Formula & Symmetry & Method & Result \\
\hline
Hf2ZrN2 & R-3m & PBEsol + spin-orbit coupling & plasma energy ħω_p 2.9 eV; root mean square electron velocity on the Fermi surface 0.39 ×10⁶ m/s; sum of the spin-up and spin-down DOS at the Fermi energy 0.31 per eV per atom; λ 0.35; transport electron-phonon coupling constant 0.38; λ$_{tr}$-weighted median phonon energy 20 meV \\
B2 YAg & - & DFT (r2SCAN) & plasma energy ħω_p 5.1 eV; root mean square electron velocity on the Fermi surface 0.65 ×10⁶ m/s; electron–phonon coupling-weighted log-average phonon energy ħω_log 9.2 meV; λ-weighted rms phonon frequency √⟨ω²⟩ 12 meV; EPC constant λ × second moment of the phonon energy ⟨ω²⟩ 46 meV²; λ-weighted median phonon energy 8.5 meV \\
Pt2 Si2 Sn1 & P6$_3$/mmc & PBEsol + spin-orbit coupling & a-axis plasma energy 6.2 eV; Drude plasma energy ħω_p in the c direction 3.7 eV \\
Au1 In1 Pr1 & P$\bar{6}$2m & DFT (r2SCAN) & plasma energy ħω_p 3.1 eV; root mean square electron velocity on the Fermi surface 0.43 ×10⁶ m/s; sum of the spin-up and spin-down DOS at the Fermi energy 0.49 per eV per atom; λ 0.36; transport electron-phonon coupling constant 0.42; λ$_{tr}$-weighted median phonon energy 8.8 meV \\
LaZn2Al2 & I4/mmm & DFT (r2SCAN) & plasma energy ħω_p 4.8 eV; root mean square electron velocity on the Fermi surface 0.76 ×10⁶ m/s; sum of the spin-up and spin-down DOS at the Fermi energy 0.30 per eV per atom; λ 0.28; transport electron-phonon coupling constant 0.28; λ$_{tr}$-weighted median phonon energy 15 meV \\
Cu2 P1 Se4 & I$\bar{4}$2m & DFT (r2SCAN) & plasma energy ħω_p 2.4 eV; root mean square electron velocity on the Fermi surface 0.21 ×10⁶ m/s; sum of the spin-up and spin-down DOS at the Fermi energy 1.12 per eV per atom; λ 0.55; transport electron-phonon coupling constant 0.56; λ$_{tr}$-weighted median phonon energy 10 meV \\
Cu3Au-type MgPt$_3$ & - & PBEsol + spin-orbit coupling & plasma energy ħω_p 5.5 eV; root mean square electron velocity on the Fermi surface 0.40 ×10⁶ m/s; sum of the spin-up and spin-down DOS at the Fermi energy 1.08 per eV per atom; λ 0.49; transport electron-phonon coupling constant 0.50; λ$_{tr}$-weighted median phonon energy 13 meV \\
Mg2 Pt1 Si1 & P6$_3$/mmc & DFT (r2SCAN) & a-axis plasma energy 5.4 eV; Drude plasma energy ħω_p in the c direction 2.4 eV \\
HfRuPtZn & F-43m & DFT (r2SCAN) & plasma energy ħω_p 2.5 eV; root mean square electron velocity on the Fermi surface 0.69 ×10⁶ m/s; electron–phonon coupling-weighted log-average phonon energy ħω_log 14 meV; λ-weighted rms phonon frequency √⟨ω²⟩ 17 meV; EPC constant λ × second moment of the phonon energy ⟨ω²⟩ 15 meV²; λ-weighted median phonon energy 15 meV \\
C15 ThMg$_2$ & - & DFT (r2SCAN) & plasma energy ħω_p 3.7 eV; root mean square electron velocity on the Fermi surface 0.41 ×10⁶ m/s; electron–phonon coupling-weighted log-average phonon energy ħω_log 7.1 meV; λ-weighted rms phonon frequency √⟨ω²⟩ 11 meV; EPC constant λ × second moment of the phonon energy ⟨ω²⟩ 79 meV²; λ-weighted median phonon energy 6.5 meV \\
As2 La3 Te1 & P$\bar{3}$m1 & DFT (r2SCAN) & plasma energy ħω_p 3.0 eV; root mean square electron velocity on the Fermi surface 0.62 ×10⁶ m/s; sum of the spin-up and spin-down DOS at the Fermi energy 0.28 per eV per atom; λ 0.16; transport electron-phonon coupling constant 0.20; λ$_{tr}$-weighted median phonon energy 15 meV \\
SrPd2Al & Pmmn & DFT (r2SCAN) & a-axis plasma energy 5.7 eV; Drude plasma frequency along b 5.1 eV; Drude plasma energy ħω_p in the c direction 2.3 eV \\
Mg1 Sr1 & Pm$\bar{3}$m & DFT (r2SCAN) & plasma energy ħω_p 4.7 eV; root mean square electron velocity on the Fermi surface 0.60 ×10⁶ m/s; electron–phonon coupling-weighted log-average phonon energy ħω_log 11 meV; λ-weighted rms phonon frequency √⟨ω²⟩ 14 meV; EPC constant λ × second moment of the phonon energy ⟨ω²⟩ 61 meV²; λ-weighted median phonon energy 15 meV \\
Ho1 Pt1 Si1 & Pnma & DFT (r2SCAN) & plasma energy ħω_p 4.2 eV; root mean square electron velocity on the Fermi surface 0.56 ×10⁶ m/s; sum of the spin-up and spin-down DOS at the Fermi energy 0.39 per eV per atom; λ 0.50; transport electron-phonon coupling constant 0.51; λ$_{tr}$-weighted median phonon energy 12 meV \\
Al4 Ir1 La2 Pt3 & P$\bar{4}$m2 & DFT (r2SCAN) & plasma energy ħω_p 3.9 eV; root mean square electron velocity on the Fermi surface 0.41 ×10⁶ m/s; electron–phonon coupling-weighted log-average phonon energy ħω_log 11 meV; λ-weighted rms phonon frequency √⟨ω²⟩ 17 meV; EPC constant λ × second moment of the phonon energy ⟨ω²⟩ 190 meV²; λ-weighted median phonon energy 10 meV \\
Sm1 Zn5 & P6/mmm & DFT (r2SCAN) & plasma energy ħω_p 4.8 eV; root mean square electron velocity on the Fermi surface 0.71 ×10⁶ m/s; sum of the spin-up and spin-down DOS at the Fermi energy 0.30 per eV per atom; λ 0.46; transport electron-phonon coupling constant 0.46; λ$_{tr}$-weighted median phonon energy 11 meV \\